DFT results

PBE+D3(BJ) gives HfSiTe4 [#36] a mean atomic volume of 27.3 Å³/atom. MACE-MPA-0 (machine-learned potential) predicts that the V_{Se}^0 defect (next to 3 Hf) in HfWS2Se2 [#156] (24-atom cell, from the pure elements) (remark: doubtful: it includes the strain energy of another functional's geometry) has a defect formation enthalpy ΔHf of 2.00 eV.